Calculated properties

With PBEsol on HSE06 geometries, we obtain for a S-vacancy complex in diamond-cubic germanium [Fd-3m, #227] (at the measured lattice, charge +1, spin 1/2, about Cs symmetry, nucleus: S with 3 Ge at 2.41 Å, part of the defect, 3.95 Å from the atom with the most spin) (remark: probably depends on the cell's size; sensitive to the k-mesh; the isotropic part lacks core polarization) an isotropic hyperfine parameter a for ³³S of 0.65 MHz and a dipolar part T of the ³³S hyperfine tensor (A∥ = A_iso + 2T) of 0.22 MHz.